Simulation summary

## tetragonal Ca₂VPt₇P₃ (I4̄m2, #119)
r2SCAN results
calcium 3d density of states at the Fermi energy per eV per calcium atom: 0.15
vanadium 3d density of states at the Fermi energy per eV per vanadium atom: 0.95
platinum 5d density of states at the Fermi energy per eV per platinum atom: 0.35
phosphorus 3p density of states at the Fermi energy per eV per phosphorus atom: 0.29

## orthorhombic Bi₂CuSnS₅ (Cmc2₁, #36)
r2SCAN results
bismuth 6s density of states at the Fermi energy per eV per bismuth atom: 0.013
bismuth 6p density of states at the Fermi energy per eV per bismuth atom: 0.13
copper 3d density of states at the Fermi energy per eV per copper atom: 0.20
tin 5s density of states at the Fermi energy per eV per tin atom: 0.73
tin 5p density of states at the Fermi energy per eV per tin atom: 0.063
sulfur 3p density of states at the Fermi energy per eV per sulfur atom: 0.31

## monoclinic CoPdTe₄ (C2/m, #12)
r2SCAN+rVV10 results
cobalt 3d density of states at the Fermi energy per eV per cobalt atom: 0.29
palladium 4d density of states at the Fermi energy per eV per palladium atom: 0.12
tellurium 5s density of states at the Fermi energy per eV per tellurium atom: 0.013
tellurium 5p density of states at the Fermi energy per eV per tellurium atom: 0.33

## orthorhombic ScAg₆Al₆ (Immm, #71)
r2SCAN results
scandium 3d density of states at the Fermi energy per eV per scandium atom: 0.87
silver 4d density of states at the Fermi energy per eV per silver atom: 0.049
aluminum 3p density of states at the Fermi energy per eV per aluminum atom: 0.22

## tetragonal V₄Mn₅Zn (P4/mmm, #123)
r2SCAN results
vanadium 3d density of states at the Fermi energy per eV per vanadium atom: 0.55
manganese 3d density of states at the Fermi energy per eV per manganese atom: 0.22
zinc 3d density of states at the Fermi energy per eV per zinc atom: 0.004

## orthorhombic Y₂InGe₂ (Cmmm, #65)
r2SCAN results
yttrium 4d density of states at the Fermi energy per eV per yttrium atom: 0.44
indium 5s density of states at the Fermi energy per eV per indium atom: 0.10
indium 5p density of states at the Fermi energy per eV per indium atom: 0.31
germanium 4s density of states at the Fermi energy per eV per germanium atom: 0.037
germanium 4p density of states at the Fermi energy per eV per germanium atom: 0.17

## Pd2PtAg2Au2 (C2/m)
r2SCAN results
palladium 4d density of states at the Fermi energy per eV per palladium atom: 0.62
platinum 5d density of states at the Fermi energy per eV per platinum atom: 0.94
silver 4d density of states at the Fermi energy per eV per silver atom: 0.051
gold 5d density of states at the Fermi energy per eV per gold atom: 0.070

## tetragonal ZrPd₃Al₂ (P4/mmm, #123)
r2SCAN results
zirconium 4d density of states at the Fermi energy per eV per zirconium atom: 1.38
palladium 4d density of states at the Fermi energy per eV per palladium atom: 0.23
aluminum 3p density of states at the Fermi energy per eV per aluminum atom: 0.27